Calculated properties

Calculations on a Si dangling bond (backed by three Si, a centre of the Pb family) near the interface of SiO2 on Si(110) (0.8 Å into the Si from interface 2, total charge 0, reaction: Si• + H2 → Si-H + H) with LC-ωPBE (remark: one path at one site in one model; the released atom ends up bonded, not free; the same calculation in HSE06 missed its lab check) yield a forward barrier of 1.27 eV, a reverse barrier of 0.51 eV and a reaction energy (final less initial state) of 0.76 eV. With HSE06, we obtain for O vacancy in the vicinity of the a-InGaZnO4/a-SiO2 interface (model no. 2) (5.3 Å into the amorphous SiO2 from interface 2, total charge 0, reaction: Si-Si + H2 → Si-H + H-Si) (remark: one path at one site in one model; may include a change elsewhere in the stack; not checked against measurements) a forward barrier of 1.61 eV, a reverse barrier of 3.49 eV and a reaction energy (final less initial state) of -1.88 eV. With HSE06, we obtain for a threefold-coordinated Si atom with one dangling bond and three C neighbours, near the interface between SiO2 and 4H-SiC(11-20) (0.8 Å into the 4H-SiC from interface 2, total charge 0, reaction: Si-H → H in one of that atom's back bonds) (remark: one path at one site in one model; this method missed its lab check) a forward barrier of 3.43 eV, a reverse barrier of 0.21 eV and a reaction energy (final less initial state) of 3.23 eV. With HSE06, we obtain for a trivalent silicon center bonded to one Si and two O atoms near the interface in SiO2-covered Si0.75Ge0.25(110) strained to match Si (1.4 Å into the amorphous SiO2 from interface 1, total charge 0, reaction: Si• + H2O → Si-OH + H) (remark: one path at one site in one model; the released atom ends up bonded, not free; an end point may not be fully relaxed; more than one step, with one saddle converged; the path dips below its start; not checked against measurements) a forward barrier of 0.48 eV.